Simulation summary

Q: What does r2SCAN+rVV10 give for the silver iron chloride Ag2FeCl4 (#65)?
A: The maximum magnetic moment on an individual atom is 3.56 Bohr magnetons, the saturation magnetisation μ_0M_s is 0.00 T and the energy gain of the FM state over the most stable alternative spin configuration is -3 meV per magnetic atom.

Task: estimate the PBE result for the La-Eu-Mg compound LaEuMg (#69).
Answer: modulus of rigidity 8 GPa and elastic modulus (E) 22 GPa

Q: What does r2SCAN give for the Ti-Mn-Cu-Be compound TiMnCuBe3 (#186)?
A: The V/N is 10.7 Å³ per atom.

Q: What does r2SCAN+rVV10 give for the lithium europium arsenide LiEuAs (#194)?
A: The modulus of rigidity is 40.9 GPa and the elastic modulus (E) is 95 GPa.

Q: What does r2SCAN give for maricite sodium iron phosphate?
A: The formation enthalpy is -2.17 eV atom⁻¹.

Q: What does PBE give for Bi2EuIO4 (#123)?
A: The maximum magnetic moment on an individual atom is 6.03 Bohr magnetons, the saturation magnetisation μ_0M_s is 0.00 T and the energy gain of the FM state over the most stable alternative spin configuration is -5 meV per magnetic atom.

Q: What does HSE06 give for ILaTe (#62)?
A: The calculated E_gap is 2.24 eV.

Q: What does r2SCANh give for the lutetium cadmium tin oxide Lu2CdSnO6 (#6)?
A: The formation enthalpy is -2.62 eV atom⁻¹.